{"compound": "gaseous Ti2(OiPr)4Cl4", "system": "from the crystal with space group P21/c, 2 formula units per primitive cell", "method": "rev-vdW-DF2", "lowest harmonic wavenumber [cm-1]": 13}
{"compound": "clean Co(0001)", "system": "C atom (in C2H5; bonded to 2 H and C, and to 3 Co of the surface) of the adsorbed product of the step ZnEt2 → ZnEt* + Et*, θ = 1.19 nm⁻²", "method": "PBEsol ΔSCF on r²SCAN+rVV10 geometries", "remark": "its lab check passed, but had no case like this; the product may have lower forms", "core-level C 1s binding energy (from the Fermi level, calibrated to one measured line) [eV]": 284.27}
{"compound": "regular Si-Si bond near the SiO2/relaxed Si0.5Ge0.5(001) interface", "system": "0.7 Å into the Si0.5Ge0.5 from interface 2, total charge 0, reaction: Si-Si + H2 → Si-H + H-Si", "method": "DFT-r2SCAN", "remark": "one path at one site in one model; only H's modes are counted; not checked against measurements", "zero-point correction to the forward barrier (with hydrogen) [eV]": -0.015, "zero-point correction to the forward barrier (with deuterium) [eV]": -0.011, "zero-point correction to the reverse barrier (with hydrogen) [eV]": -0.068, "zero-point correction to the reverse barrier (with deuterium) [eV]": -0.048, "zero-point correction to the reaction energy (with hydrogen) [eV]": 0.053, "zero-point correction to the reaction energy (with deuterium) [eV]": 0.038}
{"compound": "rutile TiO2", "space_group": "P42/mnm", "system": "Zn on Ti's site, charge -1, spin 1/2, about Cs symmetry, nucleus: Zn with 6 O at 2.05 to 2.11 Å, part of the defect, 2.11 Å from the atom with the most spin", "method": "DD-PBE0 on HSE06 geometries", "remark": "this charge is never the stable one", "quadrupole coupling eQVzz/h of ⁶⁷Zn [MHz]": 5.53, "net spin on the atom (in its Voronoi cell) [electrons]": 0.000}
{"compound": "hafnium-doped Ga2O3 in the α (R-3c) phase (Hf on 3.12% of Ga sites, 1.3×10²¹ Hf atoms per cm³)", "system": "periodic dopants in charge state q = 0, undoped lattice parameters from r2SCAN, w/o SOC", "method": "DFT-r2SCAN", "remark": "the same calculation in HSE06 missed its lab check", "calculated change in the band gap on doping (between the host-like band edges) [eV]": 0.109}
{"compound": "freestanding (001)-oriented monoclinic ZrO2 (P21/c) thin film with a thickness of 6 cation layers", "system": "2×1 lateral cell (54 Å²), no adsorbates, 1 substitutional Ge at Zr sites, dopants in the subsurface cation layer", "method": "r²SCAN on r²SCAN+rVV10 geometries", "remark": "the same calculation in r2SCAN+rVV10 missed its lab check; the doped film is only metastable with the dopants in the middle", "segregation energy from the film's middle (negative if favorable) [eV per Ge]": -0.276}
{"compound": "ordered Hf0.5Zr0.5O2", "space_group": "Pc", "system": "W atom occupying a Hf lattice site adjacent to a La atom occupying a Hf lattice site, polar orthorhombic phase, Hf and Zr in alternate (001) planes, charge -1, spin 1, about C1 symmetry, nucleus: Zr with 7 O at 2.01 to 2.34 Å, 3.44 Å from the atom with the most spin", "method": "DD-PBE0 on HSE06 geometries", "remark": "hardly checked against measurements for such a metal; the isotropic part is numerically unsure by about 3 MHz; the isotropic part lacks core polarization", "isotropic ⁹¹Zr hyperfine coupling a [MHz]": -4.96}
{"compound": "monoclinic (P21/c) HfO2 with Ba on 3.12% of the cation sites and Ta on 6.25% of the cation sites", "system": "stress-free, one quasi-random Hf29Ta2BaO64 cell", "method": "r²SCAN+rVV10", "remark": "not checked against measurements", "shortest edge of the pseudocubic cell [Å]": 5.107, "middle edge of the pseudocubic cell [Å]": 5.201, "longest edge of the pseudocubic cell [Å]": 5.260}
{"compound": "wurtzite AlN", "system": "Hf atom occupying an Al lattice site adjacent to a Ge atom occupying an Al lattice site, minimum-energy configuration at every charge state", "method": "DD-r²SCAN", "remark": "not checked against measurements", "relaxation volume (charge -1, Fermi level at the valence band top) [Å³]": 15.4, "relaxation volume (charge -1, Fermi level at the conduction band bottom) [Å³]": 8.4, "slope of the formation energy with tensile biaxial strain in the (001) plane (charge -1, Fermi level at the valence band top) [meV/%]": -395, "slope of the formation energy with tensile strain under uniaxial stress along [100] (charge -1, Fermi level at the valence band top, minimum over orientations) [meV/%]": -142, "slope of the formation energy with tensile strain under uniaxial stress along [100] (charge -1, Fermi level at the valence band top, maximum over orientations) [meV/%]": -140}
{"compound": "diffusion of aluminum atoms through the body-centred cubic molybdenum lattice", "method": "DFT-PBEsol", "remark": "the same calculation in r2SCAN missed its lab check", "migration barrier of the pair of substitutional Al and a vacancy on Mo sites [eV]": 1.38}
{"compound": "Ta(CH3)3Cl2* → Ta(CH2)(CH3)2Cl2* + H* on Al-terminated Al3Ta(110) with 17.2 Al/nm² preadsorbed", "system": "supercell area of 1.4 nm²", "method": "harmonic transition-state theory on RPBE//rev-vdW-DF2", "remark": "the barrier may be too high, as the path starts above the reactants' lowest state; a lower path, on which other bonds change too, may exist; may be too fast, as any rise to the separated fragments isn't counted", "log10 of the reaction probability per collision from the gas (300 °C)": -24.2}
{"compound": "hexagonal GaN", "system": "Nb atom occupying a Ga lattice site, charge 0, spin 1, about C3v symmetry, nucleus: N with 4 Ga at 1.94 to 1.96 Å, 5.07 Å from the atom with the most spin, mean of 3 alike", "method": "DFT-HSE06", "isotropic ¹⁴N hyperfine coupling a [MHz]": 1.06, "axial ¹⁴N hyperfine coupling b (A∥ = a + 2b) [MHz]": 0.10, "quadrupole coupling eQVzz/h of ¹⁴N [MHz]": -0.04, "net spin on the atom (in its Voronoi cell) [electrons]": 0.003, "net s spin on the atom (in its PAW sphere) [electrons]": 0.001, "net p spin on the atom (in its PAW sphere) [electrons]": 0.002}
{"compound": "N vacancy near the interface of SiO2 on polar Al0.25Ga0.75N surfaces", "system": "depth 5.9 Å in Al0.25Ga0.75N, interface 2 = N-polar (000-1) Al0.25Ga0.75N meeting SiO2, 2 Al + 2 Ga nearest neighbours", "method": "DFT-HSE06", "remark": "one site in one model", "net spin moment (charge state +2) [μB]": 1, "shortest distance across the vacancy, Al-Ga (charge state +2) [Å]": 3.48, "largest Hirshfeld spin of one atom, on Ga (charge state +2) [μB]": 0.21}
{"compound": "MoCl5/Si0.5Ge0.5(100) adsorption system, clean p(2×2) substrate with buckled dimers", "system": "coverage 0.82 × 10¹⁴ cm⁻², molecular state", "method": "RPBE-D3//r²SCAN+rVV10", "remark": "the same calculation in r2SCAN+rVV10 missed its lab check; the gap nearly closes, so it's sensitive to the cell and method; one random arrangement of the alloy; at best metastable, as a reacted form is lower in r2SCAN+rVV10", "adsorption energy (negative if bound) [eV]": -2.23}
{"compound": "diamond cubic Si", "space_group": "Fd-3m", "system": "C on Si's site next to interstitial N, net spin 0 μB at charge +1 and 1 μB at charge 0", "method": "DD-r²SCAN", "mass-weighted displacement ΔQ between the charge states (+1/0) [amu^½ Å]": 1.74, "largest displacement of an atom between the charge states (+1/0) [Å]": 0.31}
{"compound": "an adatom of F on free-standing monolayer SnSe (puckered)", "method": "DFT-HSE06", "remark": "such sites, shapes and spins missed their lab check", "net spin moment (charge +1) [μB]": 0.0, "distance from the F atom to its nearest neighbour, Sn (charge +1) [Å]": 1.92, "height of the F atom above the sheet's outer atomic plane (charge +1) [Å]": 1.28, "Bader charge of the F atom (charge +1) [e]": -0.73, "net spin moment (charge 0) [μB]": 1, "distance from the F atom to its nearest neighbour, Sn (charge 0) [Å]": 1.97}
{"compound": "bare Cu(111)", "system": "surface Cu atom (bonded to 9 Cu, and to La of the adsorbate; level with the adsorbate-free surface's top heavy atom) beside intact adsorbed LaCp3, coverage 1.14 per nm²", "method": "r²SCAN+rVV10", "remark": "at best metastable, as a reacted form is lower", "shortest bond length Cu-Cu [Å]": 2.47, "longest bond length Cu-Cu [Å]": 2.52, "bond length Cu-La (to the adsorbate) [Å]": 3.24}
{"compound": "monoclinic Ga2O3", "system": "S atom occupying an O lattice site adjacent to an In atom occupying a Ga lattice site, charge +1, spin 1/2, on the O site with 3 Ga at a mean 1.91 Å and the Ga site with 6 O at a mean 2.00 Å, about C1 symmetry, nucleus: Ga with 4 O at 1.81 to 1.89 Å, 2.88 Å from the atom with the most spin", "method": "PBEsol on HSE06 geometries", "remark": "this charge is never the stable one", "quadrupole coupling eQVzz/h of ⁶⁹Ga [MHz]": 18.4, "net spin on the atom (in its Voronoi cell) [electrons]": -0.002}
{"compound": "diamond-cubic Ge", "space_group": "Fd-3m", "system": "C on Ge's site next to C on Ge's site, net spin 0 μB at charge -2 and 1 μB at charge -3, in a metastable form at charge -2", "method": "DD-r²SCAN", "remark": "the pair isn't bound at some charges", "mass-weighted displacement ΔQ between the charge states (-2/-3) [amu^½ Å]": 1.87, "largest displacement of an atom between the charge states (-2/-3) [Å]": 0.09}
{"compound": "a-Al2O3/a-SiO2 interface with a nearby oxygen vacancy", "system": "2.6 Å into the a-Al2O3 from interface 1", "method": "TASK", "remark": "one site in one model; a metastable level in HSE06; the glass itself may hold the carrier; includes a wider rearrangement of the stack; the same calculation in HSE06 missed its lab check", "transition level above valence band of amorphous Al2O3 (0/-1) [eV]": 5.17}
{"compound": "gaseous Ga(iPr-guan)3", "system": "from the crystal with space group P-1, 2 formula units per primitive cell, hypothetical packing copied from the In analogue", "method": "rev-vdW-DF2", "lowest harmonic wavenumber [cm-1]": 43}
{"compound": "Ir(111) surface with a 1/4 ML (2×2) oxygen overlayer in fcc hollow sites", "system": "Cl atom (bonded to Mo; one of 2 alike) of intact adsorbed MoOCl4, θ = 0.98 nm⁻²", "method": "PBEsol ΔSCF on r²SCAN+rVV10 geometries", "remark": "its lab check passed, but had no case like this; at best metastable, as a reacted form is lower", "core-level Cl 2p3/2 binding energy (from the Fermi level, calibrated to one measured line) [eV]": 197.47}
{"compound": "clean Ru(0001)", "system": "band of the rock of CH3 bonded to N (mixed with the antisymmetric N-C stretch of CH3 bonded to N; the 3rd highest in wavenumber of 3 such; 2 modes per cell) at the reacting site before the step NMe2* → MeN=CH2* + H* (earlier: NMe2 is adsorbed alone), 1.0 nm² surface cell", "method": "DFT-PBEsol", "remark": "not checked against measurements", "infrared intensity (per cell, field normal to the surface) [km/mol]": 0.0}
{"compound": "aluminum adatom on silver (100)", "method": "r²SCAN+rVV10", "energy change on exchange with a surface atom [eV]": -0.046}
{"compound": "bare In0.5Ga0.5As(110)", "system": "surface Ga atom (bonded to 2 As, and to O of the adsorbate; 1.1 Å below the adsorbate-free surface's top heavy atom) beside reacted O3 (split into O2 (on As and Ga) and O (on As and Ga)), coverage 0.69 per nm²", "method": "r²SCAN ΔSCF on r²SCAN+rVV10 geometries", "remark": "its lab check passed, but had no case like this; the alloy is an ordered stand-in; its calibration, in a metal, may not carry over; other products may be lower", "core-level Ga 2p3/2 binding energy (from the vacuum level of the adsorbate-free surface, calibrated to one measured line) [eV]": 1122.26}
{"compound": "film of SiO2 on (001) Si0.75Ge0.25 fully strained to Si", "system": "Si atom (bonded to 3 Si at 2.37 to 2.38 Å; 3.8 Å from the defect's centre; 1.7 Å into the Si0.75Ge0.25 from the interface) at a Si vacancy (charge 0; 2.0 Å into the Si0.75Ge0.25 from the interface) in a stack", "method": "HSE06 ΔSCF", "remark": "atoms' shifts narrowly missed their lab check; one small model of the interface; the alloy is an ordered stand-in; atoms move off their sites; the frozen core made Si's shifts 12% too large in test molecules", "core-level Si 2p binding-energy shift (relative to the same atom without the defect) [eV]": -0.79}
{"compound": "O₂Si≡Si• centre near the SiO2/Si(001) interface, model 2", "system": "0.9 Å into the amorphous SiO2 from interface 1, total charge 0, reaction: Si-Cl + H2O → Si-OH + HCl", "method": "HSE06 + transition-state theory with a kT/h prefactor", "remark": "one path at one site in one model; not checked against measurements", "log10 of the zero-point-corrected forward rate per second (at 125 °C)": -4.9, "log10 of the zero-point-corrected forward rate per second (at 400 °C)": 2.6, "log10 of the zero-point-corrected reverse rate per second (at 125 °C)": -8.8, "log10 of the zero-point-corrected reverse rate per second (at 400 °C)": 0.3}
{"compound": "amorphous In-Ga-Zn oxide (In:Ga:Zn = 1:2:1)", "system": "O atom (bonded to 1 In and 2 Ga; 3.68 Å from the defect) at an O vacancy holding one H (charge +1; as H on metal; the missing O was bonded to 1 In and 2 Ga; nearest metals Ga at 1.8 Å, Ga at 2.2 Å, In at 3.3 Å, In at 3.4 Å and Ga at 3.5 Å)", "method": "LAK on r²SCAN geometries", "remark": "such values missed their lab check; a learned potential made the glass", "quadrupole coupling C_Q of ¹⁷O [MHz]": 4.94}
{"compound": "an O vacancy with 2 N in place of 2 O beside it near the interface of amorphous HfO2 on amorphous InGa3Zn2O8", "system": "0.2 Å into the amorphous HfO2 from interface 1", "method": "DFT-HSE06", "remark": "one site in one model; shallow levels aren't counted; includes a wider rearrangement of the stack; the defect moves or rebonds away from this site; a nearby site is lower; a lower state of another sort isn't counted; a more oxidized form may be more stable", "stable charge with the Fermi level at the VBM of amorphous InGa3Zn2O8 [e]": 6}
{"compound": "C on a Si site at the Si-terminated NiSi2(111)/Ti-terminated TiN(111) coincidence interface", "system": "one solute atom per 0.88 nm², with TiN strained -2.8% and -2.8% to fit a 7:12 surface-cell match at 10.9° rotation", "method": "DFT-r2SCAN", "remark": "not checked against measurements; an idealized interface, with no sites tried inside the TiN; the conductor would break within itself first", "free-surface segregation energy from its most stable form, off the lattice sites beside an empty Si site, in bulk NiSi2 (negative if bound) (solute on the TiN fracture surface) [eV]": -2.74}
{"compound": "initially bare GaAs(110), after adsorbing 4.4 HBr per nm²", "system": "removal of one surface atom as GaBr(g), 1.35 nm² cell", "method": "rev-vdW-DF2//r²SCAN+rVV10", "remark": "not checked against measurements; an upper bound", "removal energy (at the easiest site found, with any ligands taken from the surface) [eV]": 2.76}
{"compound": "aminated monoclinic HfO2(001) slab with 3.8 NH2 and 3.8 OH per nm², both in bridge sites", "system": "C atom (in C5HF6O2; bonded to O and 2 C; one of 2 alike) of reacted hexafluoroacetylacetone (enol) (split into C5HF6O2 (on Hf) and H (on O)), θ = 0.95 nm⁻²", "method": "r²SCAN ΔSCF on r²SCAN+rVV10 geometries", "remark": "not checked against measurements; the surface is metastable, as it has a lower form; other products may be lower", "initial-state part of the C 1s shift (relative to C bonded to O and 2 C in gaseous Hhfac, a mean over 2 such atoms) [eV]": -1.18}